Computed values

## Fe1 O6 Os1 Sr2 in P4/m
r2SCAN with spin-orbit coupling in second variation results
orbital moment m<sub>L</sub> of the most magnetic atom calculated with r²SCAN: 0.015 μB

## calcite-type manganous carbonate
r2SCAN with spin-orbit coupling in second variation results
orbital moment m<sub>L</sub> of the most magnetic atom calculated with r²SCAN: 0.000 μB

## Au1 Cs2 F6 Fe1 in Fm-3m
r2SCAN with spin-orbit coupling in second variation results
orbital moment m<sub>L</sub> of the most magnetic atom calculated with r²SCAN: -0.002 μB

## As2 Mn1 Rb2 in Ibam
r2SCAN with spin-orbit coupling in second variation results
orbital moment m<sub>L</sub> of the most magnetic atom calculated with r²SCAN: 0.017 μB

## Br6 Re1 V1 in R3
r2SCAN with spin-orbit coupling in second variation results
orbital moment m<sub>L</sub> of the most magnetic atom calculated with r²SCAN: -0.027 μB

## F7 Mn1 Os1 in P3m1
r2SCAN with spin-orbit coupling in second variation results
orbital moment m<sub>L</sub> of the most magnetic atom calculated with r²SCAN: 0.001 μB

## Br6 Rb2 Tc1 in Fm-3m
r2SCAN with spin-orbit coupling in second variation results
orbital moment m<sub>L</sub> of the most magnetic atom calculated with r²SCAN: 0.011 μB

## Cr2 Rb1 Sb1 Se2 in P-6m2
r2SCAN with spin-orbit coupling in second variation results
orbital moment m<sub>L</sub> of the most magnetic atom calculated with r²SCAN: 0.002 μB

## Fe2 Mn1 Ta3 in P4/mmm
r2SCAN with spin-orbit coupling in second variation results
orbital moment m<sub>L</sub> of the most magnetic atom calculated with r²SCAN: 0.045 μB

## I4 Lu2 Mn1 O2 in P-4m2
r2SCAN with spin-orbit coupling in second variation results
orbital moment m<sub>L</sub> of the most magnetic atom calculated with r²SCAN: 0.029 μB

## manganese(II) antimonate in P-31m
r2SCAN with spin-orbit coupling in second variation results
orbital moment m<sub>L</sub> of the most magnetic atom calculated with r²SCAN: -0.001 μB

## F6 Mn1 Re1 in I4/m
r2SCAN with spin-orbit coupling in second variation results
orbital moment m<sub>L</sub> of the most magnetic atom calculated with r²SCAN: 0.008 μB

## Tl2InCrF6 in Fm-3m
r2SCAN with spin-orbit coupling in second variation results
orbital moment m<sub>L</sub> of the most magnetic atom calculated with r²SCAN: -0.027 μB

## Mn1 O3 Tc1 in R-3
r2SCAN with spin-orbit coupling in second variation results
orbital moment m<sub>L</sub> of the most magnetic atom calculated with r²SCAN: 0.002 μB

## Ba3FeSbO7 in I4mm
r2SCAN with spin-orbit coupling in second variation results
orbital moment m<sub>L</sub> of the most magnetic atom calculated with r²SCAN: 0.018 μB

## KBiFe2O5 in P4/mmm
r2SCAN with spin-orbit coupling in second variation results
orbital moment m<sub>L</sub> of the most magnetic atom calculated with r²SCAN: 0.016 μB

## Fe2PoO5 in P4/mmm
r2SCAN with spin-orbit coupling in second variation results
orbital moment m<sub>L</sub> of the most magnetic atom calculated with r²SCAN: 0.014 μB

## Cs2KFeF6 in Fm-3m
r2SCAN with spin-orbit coupling in second variation results
orbital moment m<sub>L</sub> of the most magnetic atom calculated with r²SCAN: 0.009 μB

## iron tribromide in R-3c
r2SCAN with spin-orbit coupling in second variation results
orbital moment m<sub>L</sub> of the most magnetic atom calculated with r²SCAN: 0.063 μB

## Mn3 Pt4 Rh1 in I4/mmm
r2SCAN with spin-orbit coupling in second variation results
orbital moment m<sub>L</sub> of the most magnetic atom calculated with r²SCAN: 0.023 μB

## Co2 Fe1 Ir2 in P6<sub>3</sub>/mmc
r2SCAN with spin-orbit coupling in second variation results
orbital moment m<sub>L</sub> of the most magnetic atom calculated with r²SCAN: 0.095 μB

## RbFeF4 in I41/a
r2SCAN with spin-orbit coupling in second variation results
orbital moment m<sub>L</sub> of the most magnetic atom calculated with r²SCAN: 0.009 μB

## L12 Mn<sub>3</sub>Rh in Pm-3m
r2SCAN with spin-orbit coupling in second variation results
orbital moment m<sub>L</sub> of the most magnetic atom calculated with r²SCAN: 0.011 μB

## Cr1 F2 I2 Rb1 in P4/mmm
r2SCAN with spin-orbit coupling in second variation results
orbital moment m<sub>L</sub> of the most magnetic atom calculated with r²SCAN: 0.031 μB

## F4 Mn1 V1 in Cmmm
r2SCAN with spin-orbit coupling in second variation results
orbital moment m<sub>L</sub> of the most magnetic atom calculated with r²SCAN: 0.000 μB

## Bi3 Mn4 Sb1 in P-6m2
r2SCAN with spin-orbit coupling in second variation results
orbital moment m<sub>L</sub> of the most magnetic atom calculated with r²SCAN: 0.048 μB

## F6 Fe1 I1 Pb2 in P321
r2SCAN with spin-orbit coupling in second variation results
orbital moment m<sub>L</sub> of the most magnetic atom calculated with r²SCAN: 0.067 μB

## molysite (iron trichloride) in R-3
r2SCAN with spin-orbit coupling in second variation results
orbital moment m<sub>L</sub> of the most magnetic atom calculated with r²SCAN: 0.025 μB

## K2NaFeF6 in Fm-3m
r2SCAN with spin-orbit coupling in second variation results
orbital moment m<sub>L</sub> of the most magnetic atom calculated with r²SCAN: 0.008 μB

## CsMnReCl7 in P3m1
r2SCAN with spin-orbit coupling in second variation results
orbital moment m<sub>L</sub> of the most magnetic atom calculated with r²SCAN: 0.000 μB

## Mn3Bi2 in Ibam
r2SCAN with spin-orbit coupling in second variation results
orbital moment m<sub>L</sub> of the most magnetic atom calculated with r²SCAN: 0.056 μB

## α″-Fe<sub>8</sub>N
r2SCAN with spin-orbit coupling in second variation results
orbital moment m<sub>L</sub> of the most magnetic atom calculated with r²SCAN: 0.047 μB